Simulation summary

## subsurface interstitial F under the Pd(111) surface, the most weakly bound atom of an adsorbed layer of 5.0 F atoms/nm² (3 per cell), with the others left on the surface, most stable site 2.15 to 4.3 Å deep
rev-vdW-DF2 results
remark: a host atom moved far off its site
lowest of the three F normal-mode frequencies in a rigid host: 143 cm⁻¹
second lowest of the three F normal-mode frequencies in a rigid host: 157 cm⁻¹
F local vibrational mode (LVM) frequency, highest of three, host frozen: 381 cm⁻¹

## Si-terminated PtSi(011) with F at the transition state for inward diffusion, axes b < a < c, the most weakly bound atom of an adsorbed layer of 10.1 F atoms/nm² (8 per cell), with the others left on the surface, between its most stable site on the surface and that up to 2.37 Å deep
rev-vdW-DF2 results
remark: the layer reconstructs the surface, and other reconstructions may be lower; the saddle leads to a state with a displaced host atom; the saddle leads to a state with another adatom moved
F vib. freq. (fixed host, lower of 2 modes ⊥ to path): 220 cm⁻¹
ν$_{⊥}$(F) (higher of two modes perpendicular to the path, fixed host): 493 cm⁻¹

## Si/Ti-terminated TiSi(210) with F at the transition state for inward diffusion, axes b < c < a, the most weakly bound atom of an adsorbed layer of 10.3 F atoms/nm² (10 per cell), with the others left on the surface, between its most stable site on the surface and that up to 2.15 Å deep
rev-vdW-DF2 results
F vib. freq. (fixed host, lower of 2 modes ⊥ to path): 328 cm⁻¹
ν$_{⊥}$(F) (higher of two modes perpendicular to the path, fixed host): 346 cm⁻¹

## interstitial fluorine beneath the stepped Ir(211) surface, 1.4 F atoms/nm², most stable site 2.15 to 4.3 Å deep
rev-vdW-DF2 results
remark: metastable, as a structure with a displaced host atom lies over 1 eV lower
lowest of the three F normal-mode frequencies in a rigid host: 394 cm⁻¹
second lowest of the three F normal-mode frequencies in a rigid host: 413 cm⁻¹
F local vibrational mode (LVM) frequency, highest of three, host frozen: 487 cm⁻¹

## subsurface interstitial F under the Ni-terminated δ-Ni2Si(100) surface, axes b < a < c, the most weakly bound atom of an adsorbed layer of 5.7 F atoms/nm² (3 per cell), with the others left on the surface, most stable site up to 2.15 Å deep
rev-vdW-DF2 results
lowest of the three F normal-mode frequencies in a rigid host: 194 cm⁻¹
second lowest of the three F normal-mode frequencies in a rigid host: 232 cm⁻¹
F local vibrational mode (LVM) frequency, highest of three, host frozen: 248 cm⁻¹

## F at a subsurface interstitial site of the Al/Ni-terminated NiAl(110) surface, the most weakly bound atom of an adsorbed layer of 5.7 F atoms/nm² (4 per cell), with the others left on the surface, most stable site up to 2.15 Å deep
rev-vdW-DF2 results
lowest of the three F normal-mode frequencies in a rigid host: 163 cm⁻¹
second lowest of the three F normal-mode frequencies in a rigid host: 299 cm⁻¹
F local vibrational mode (LVM) frequency, highest of three, host frozen: 416 cm⁻¹